Calculated properties

## InSbSe (#8)
r2SCAN+rVV10 results
mean atomic volume: 33.5 Å3/atom

## LiTbO2 (Pnma), at 300 K
r2SCAN meta-GGA results
phononic part of the thermal conductivity: 5.7 W/(m·K)
lattice thermal conductivity κ$_{pure}$ of isotopically pure material: 5.7 W/(m·K)
lattice thermal conductivity at a grain size of 100 nm: 3.6 W/(m·K)
phononic thermal diffusivity: 2.2 mm²/s
heat capacity at constant volume (C$_{v}$): 2.61 MJ/(m³ K)
anharmonic phonon linewidth as a percentage of phonon frequency (weighted by heat capacity): 4.2